Calculated properties

Compound  Space group  System  Theory  Remark  Result
HgSeSn  Cmme, #67  -1% biaxial strain in the (001) plane  r2SCAN+rVV10  -  mean atomic volume 26 A^3/atom
orthorhombic FeS2  -  -  HSEsol  -  calculated Eg 2.2 eV
HgMn2SeTe2  Cm, #8  -  HSE06  not the ground state; without LO-TO splitting  highest-frequency Γ mode without LO–TO splitting 206 1/cm
full-Heusler Co2MnSb  -  -  HSE06  -  calculated Eg 0.0 eV